{"compound": "one Cd atom on free-standing graphene with a divacancy rebuilt as three pentagons and three heptagons", "system": "where it lands", "method": "r²SCAN+rVV10", "remark": "the spin state depends on the k-mesh", "site-projected moment of Cd (Hirshfeld scheme) [μB]": 0.00, "total spin magnetic moment [μB]": 0.0}